Calculated properties

Formula	Space group	System	Theory	Remark	Result
Al7BN8	#8	Na atom occupying an Al lattice site (NaAl), atomically ordered alloy, substitution at the 4b Wyckoff site, 4 neighbouring N atoms, average site–N distance 1.90 Å	r2SCAN with HSE06 band edges + a polaron self-interaction correction	a lower state may be missing; the host's gap may be too narrow	double acceptor level (-/2-) above Ev 2.30 eV; double acceptor level (-/2-) below Ec 2.78 eV
zinc-blende SiGe	#216	B–vacancy defect pair (BSi–VSi), chemically ordered alloy, total spin moment of 2 μ_B in the -1 charge state and 1 μ_B in the -2 charge state	DD-r2SCAN	the spin is unsure; the pair isn't bound at some charges	double acceptor level (-/2-) above Ev 0.76 eV; double acceptor level (-/2-) below Ec 0.34 eV
Al2SbAs	#115	Cl atom occupying a Sb lattice site (ClSb), ordered alloy	DD-RSH-CAM	spin-orbit coupling matters here, and is left out	transition level (2+/0) above Ev 0.61 eV; transition level (2+/0) below Ec 0.81 eV
Ga7AlAs8	F-43m	interstitial Ti, an ordered alloy	DD-RSH-CAM	a lower state may be missing; spin-orbit coupling matters here, and is left out; less sure for a partly filled d or f shell; this method missed its lab check	double donor level (2+/+) above Ev 0.77 eV; double donor level (2+/+) below Ec 0.94 eV
Al8SbAs7	#216	Li in an interstitial position (Li(i)), ordered alloy	r2SCAN with HSE06 band edges + a hydrogenic model with r2SCAN's band mass	a lower state may be missing	donor level (+/0) above Ev 1.62 eV; donor level (+/0) below Ec 0.03 eV
monoclinic ZrO2	P21/c	Ti on Zr's site next to Y on Zr's site, in its lowest form at each charge	r2SCAN	the pair may not be bound; not checked against measurements	double acceptor level (-/2-) above Ev 3.61 eV; pressure dependence of the (-1/-2) level above EV, d(ET − EV)/dP 21 meV/GPa; pressure dependence of the (-1/-2) level depth below EC, d(EC − ET)/dP -20 meV/GPa
wurtzite AlN	P63mc	Ca on Al's site next to Li on Al's site, in its lowest form at each charge	DD-r2SCAN	the pair may not be bound; its two charges lie on unlike sites or axes; not checked against measurements	triple acceptor level (2-/3-) above Ev 3.23 eV; pressure dependence of the (-2/-3) level above EV, d(ET − EV)/dP 6 meV/GPa; pressure dependence of the (-2/-3) level depth below EC, d(EC − ET)/dP 38 meV/GPa
MgO	-	vanadium atom occupying a Mg lattice site, overall spin moment 0 μB when the defect charge is +3, 1 μB when it is +2	DD-r2SCAN	-	triple donor level (3+/2+) above Ev 0.93 eV; triple donor level (3+/2+) below Ec 7.69 eV
cubic AlP	-	Li atom occupying an Al lattice site (LiAl)	DD-RSH-CAM	-	donor level (+/0) above Ev 0.14 eV; donor level (+/0) below Ec 2.35 eV
ZnTe	F-43m	K on Zn's site	DD-RSH-CAM	spin-orbit coupling matters here, and is left out; a charge may not be stable; this method missed its lab check	acceptor level (0/-) above Ev 0.64 eV; acceptor level (0/-) below Ec 2.16 eV
an extra Mo atom in hydrogenated amorphous silicon nitride (SiN:H) with 20% H	-	mean over cells' lowest sites	DD-PBE0 on r2SCAN geometries	not checked against measurements; the glass is a bond-switching model; the guest binds to a flaw of the glass in some cells	transition level (3+/+) above Ev 1.75 eV
Pb2ZrTiO6	#160	Co in an interstitial position (Co(i))	HSE06	a lower state may be missing; less sure for a partly filled d or f shell; a charge may not be stable; the carriers may be the host's own; the host's gap is unsure; this method missed its lab check	acceptor level (0/-) above Ev 3.35 eV; acceptor level (0/-) below Ec 0.57 eV
hafnon (HfSiO4)	-	F–Ti defect pair (FO–TiHf), most stable configuration of each charge state	DD-r2SCAN	not checked against measurements	acceptor level (0/-) above Ev 6.53 eV; pressure dependence of the (0/-1) level above EV, d(ET − EV)/dP 42 meV/GPa; pressure dependence of the (0/-1) level depth below EC, d(EC − ET)/dP -17 meV/GPa
diamond cubic Si	Fd-3m	C on Si's site next to Zn on Si's site, in its lowest form at each charge	HSE06	the spin is unsure	acceptor level (0/-) above Ev 0.35 eV; pressure dependence of the (0/-1) level above EV, d(ET − EV)/dP -7 meV/GPa; pressure dependence of the (0/-1) level depth below EC, d(EC − ET)/dP -10 meV/GPa
Ge4SeS3	#2	P in an interstitial position (P(i)), ordered alloy	DD-RSH-CAM	a lower state may be missing; may be too deep; a charge may not be stable; a less sure level; this method missed its lab check	donor level (+/0) above Ev 0.26 eV; donor level (+/0) below Ec 1.31 eV
GaP	-	Ga antisite on the P site (GaP), overall spin moment 1 μB when the defect charge is -1, 0 μB when it is -2	r2SCAN	this method missed its lab check	double acceptor level (-/2-) above Ev 0.96 eV; double acceptor level (-/2-) below Ec 0.89 eV